We ran r2SCAN meta-GGA on Cu(BF$_{4}$)F (space group P4/n, no. 85) and found that its B–F nearest-neighbor distance is 1.40 angstrom and its Cu–F nearest-neighbor distance is 1.87 angstrom.